Ta₃AlC₂ MAX phase, +1% [0001] uniaxial strain by r2SCAN → density of states within about 0.4 eV of the Fermi energy 0.164 states/eV per atom, energy relative to the unstrained structure 1.359 meV atom⁻¹, longitudinal stress in uniaxial tension (+) or compression (−) 3.384 GPa